First-principles data

With r²SCAN+rVV10, we obtain for the (0 0 1) TaCo2B4 surface (Immm, No. 71) (18.5 Å film) an electron work function of 5.1 eV.
Calculations on ordered Mg0.2Cd0.6Hg0.2Se0.2Te0.8 (Cm, No. 8) with DFT-r2SCAN yield a cell volume per atom of 34 Å^3/atom.
With HISS, we obtain for the (1 0 0) ordered Cd0.8Hg0.2S0.2Se0.8 surface (Imm2, No. 44) (8.6 Å film) an E_vac − E_CBM of 4.2 eV.
Calculations on a neutral Sb-on-B antisite (next to 2 P and 2 Sb) in B4P2AsSb (P-4m2) (32-atom cell) with DFT-r2SCAN yield an average outward movement of the atoms coordinating the defect site of 0.423 Å and a largest host-atom relaxation distance of 0.584 Å.
Calculations on the (111) surface of Mg2Rh6C (Fm-3m) (9.0 Å film) with DFT-r2SCAN yield a surface energy γ of 1.9 J/m².
Calculations on SrCaMg5Ag (Pm, No. 6) with PET-OMat-S (machine-learned potential) yield a G_VRH of 12.49 GPa, a modulus of elasticity (Hill average) of 32.47 GPa, a largest normal-mode wavenumber at the simulation cell's Brillouin-zone center of 235.3 cm-1, a polycrystalline Poisson's ratio ν (Hill average) of 0.300, a longitudinal wave velocity of the polycrystalline aggregate of 4.002 km s⁻¹ and a transverse elastic wave velocity in the polycrystal of 2.139 km s⁻¹.
Calculations on substitutional Nb on the Ta site (NbTa) (site 2 of 2) in TaWC (P-3m1, No. 164) (6.25% Nb) with DFT-r2SCAN yield a density of states within about 0.4 eV of the Fermi energy of 0.338 states/eV per atom.
With DFT-HSE06, we obtain for substitutional Al on the Ga site (AlGa) in Tb3Mn3Ga2Si (P31m, No. 157) (1 in 6) a density of states within about 0.4 eV of the Fermi energy of 0.542 states/eV per atom, a spin polarization around the Fermi energy of -11.55 %, a net spin magnetic moment per cell of 89.41 Bohr magnetons and a largest local magnetic moment (spin contribution) of 6.019 Bohr magnetons.